Computed values

ωB97X-D3(BJ) run on the gas-phase oxidative addition Ir(CH2CHCH2)(CO)3 + SiH2Cl2 → Ir(CH2CHCH2)(SiH2Cl)Cl(CO)3 finished: activation entropy at 298 K and 1 bar relative to the separated reactants on the singlet surface = -171.4 J/(mol K), zero-point energy of the singlet transition state relative to the separated reactants = 1.0 kJ/mol
harmonic transition-state theory on r²SCAN+rVV10//rev-vdW-DF2 run on the reaction MoCl4* + B* → MoCl3* + BCl* on Mo(110) precovered with 23.2 B per nm², 1.12 nm² cell (remark: the same calculation in rev-vdW-DF2 missed its lab check on clean surfaces' barriers; an adsorbed state may be short-lived; the barrier may be too high, as the path starts above the reactants' lowest state; may be too fast, as any rise to the separated fragments isn't counted) finished: log10 of the forward rate constant in s⁻¹ at 200 °C, per site at unit coverages = 0.4, log10 of the forward rate constant in s⁻¹ at 300 °C, per site at unit coverages = 2.6, log10 of the forward rate constant in s⁻¹ at 400 °C, per site at unit coverages = 4.2
ωB97M-V/SMD//B3LYP-D4 run on H3O⁺-mediated Ge–O bond hydrolysis in Ge(OH)3–OGe(OH)3 (GeO2 cluster model) in aqueous solution, 3 additional explicit water molecules, 1 M etchant, associative mechanism (remark: this method missed its lab check; probably too high, as the hydronium must stay beside the bond) finished: product-complex free energy at 25 °C, referenced to the free reactants = 36.4 kJ/mol
harmonic transition-state theory on rev-vdW-DF2 run on Al(CH3)Cl2* fragmentation step giving AlCl2* + CH3* on an Ni(111) slab (remark: this method missed its lab check on barriers; no saddle, as the path falls straight to the products) finished: log10 k_b (s⁻¹ per site, unit coverages) at 300 °C = 9.6, log10 of the fraction of gas-phase collisions with the surface that lead to reaction at 300 °C = 0.0
HSE06-D3(BJ)//r²SCAN+rVV10 run on amorphous MoO3 with 4.1 OH per nm² (a model of molybdenum's native oxide), carrying the product of O-H* + MoO2Cl2 → O-MoO2Cl* + HCl, reaction MoO2Cl* + H2 → MoHO2* + HCl, surface cell area 1.46 nm² (remark: not checked against measurements; one patch of a glass that a learned potential made; the precursor's own reaction is doubtful) finished: E(adsorbed products) − E(separated reactants) = 0.84 eV, reaction energy including product desorption, relative to the separated reactants = 1.14 eV, E(separated products) − E(separated reactants), with the surface annealed = 1.01 eV, by-product desorption energy = 0.31 eV
r²SCAN on r²SCAN+rVV10 geometries run on Ru(0001) surface with a 1/4 ML p(2×2) oxygen adlayer in hcp hollow sites, surface Ru atom (bonded to 9 Ru, and to Cl of the adsorbate; 1.2 Å below the adsorbate-free surface's top heavy atom; one of 2 alike) beside reacted SiMe3Cl (split into C3H9Si (on O) and Cl (on Ru)), adsorbed at an areal density of 0.99/nm² (remark: other products may be lower) finished: Q_Bader of Ru (ground state) = 0.10 e, Bader charge of Ru with the core hole (hole charge included) = -0.19 e, initial-state Ru 3d5/2 CLS range over like atoms (max − min) = 0.12 eV
ωB97M-V//ωB97X-D3(BJ) run on gas-phase ion-pair formation e⁻ + YHEt2 → YEt2⁺ + H⁻ + e⁻ (remark: not checked against measurements) finished: minimum energy thermochemically required for the reaction at 0 K = 7.53 eV
RPBE on rescaled r²SCAN geometries run on intermetallic Al3Sc [No. 221], one H atom captured by the Sc monovacancy, hydrogen with 4 Al and 1 Sc in its coordination shell (remark: not checked against measurements) finished: interstitial H–vacancy binding energy without zero-point correction (positive = attractive) = 0.14 eV, vacancy trap binding energy for the hydrogen interstitial (attraction positive, r2SCAN ZPVE included) = 0.19 eV
rev-vdW-DF2//r²SCAN+rVV10 run on defective α-AlF3(01-12) surface with one AlF3 added as an ad-unit, reaction AlCl2* + F* + HCl(g) → AlCl3* + HF(g) at the added Al atom (originally bonded to 5 F), 1.92 nm² supercell (remark: not checked against measurements; a state may be metastable) finished: reaction energy of ligand uptake = 0.48 eV
r²SCAN with semicore states run on amorphous 2:1:1 indium-gallium-zinc oxide, O atom (bonded to 2 Ga and 1 Zn at 1.84 to 2.01 Å), quenched structure 6, no defects (remark: such values missed their lab check; a learned potential made the glass) finished: C_Q(¹⁷O) = 4.66 MHz
harmonic transition-state theory on optB88-vdW//rev-vdW-DF2 run on elementary step cyclo[C(CH2)CHCHCHCH]* + O* -> cyclo[C(CH)CHCHCHCH]* + OH* on the Rh(211) surface (remark: the same calculation in rev-vdW-DF2 missed its lab check on barriers) finished: log10 of the forward rate constant in s⁻¹ at 200 °C, per site at unit coverages = 0.7, log10 of the forward rate constant in s⁻¹ at 300 °C, per site at unit coverages = 2.9, log10 of the forward rate constant in s⁻¹ at 400 °C, per site at unit coverages = 4.3, log10 k_b (s⁻¹ per site, unit coverages) at 300 °C = 5.2
r²SCAN-D4//ωB97X-D3(BJ) run on the gas-phase dissociative electron attachment e⁻ + Sn(vinyl)4 → Sn(vinyl)3⁻ + C2H3 (remark: not checked against measurements) finished: minimum energy thermochemically required for the reaction at 0 K = 1.01 eV
ωB97M-V//ωB97X-D3(BJ) run on gas-phase dissociation ZrCl3(NEt2)⁻ → ZrCl3⁻ + NEt2 (remark: not checked against measurements; a ground state's spin is unsure) finished: 0 K dissociation energy = 3.53 eV
DFT (r2SCAN) run on a Ge dangling bond (backed by three O) near the interface of nitrided GeO2 on Ge(001), 5.1 Å into the amorphous GeO2 from interface 1 (remark: one site in one model; shallow levels aren't counted; the defect moves or rebonds away from this site) finished: preferred charge state for a Fermi level at the Ge valence-band edge = 1 e, q at E_F = E_CBM of Ge = -1 e
DFT (r2SCAN) run on corundum-type Ga2O3, Ge substitutional on Ga, defect charge of +1 finished: separation between the germanium atom and each of its 3 nearest oxygen atoms = 1.87 Å, Ge–O bond-stretching stiffness for each of the 3 O atoms closest to Ge = 9.2 eV/Å², Ge–O distance (4th to 6th nearest O atoms) = 1.98 Å, bond-stretching force constant k between Ge and its 4th through 6th closest O atoms = 3.1 eV/Å²
LAK on r²SCAN geometries run on amorphous InGaZnO4 (cooled at 270 K/ps), O atom (bonded to 2 In and 2 Zn at 1.96 to 2.24 Å), defect-free, quenched sample 4 (remark: such values missed their lab check; a learned potential made the glass) finished: C_Q(¹⁷O) = 2.09 MHz